First-principles data

According to DFT-r2SCAN, orthorhombic ZnPb4SeTe4 (Imm2) has a harmonic average of the effective mass of holes over crystal directions of 0.503 m_0.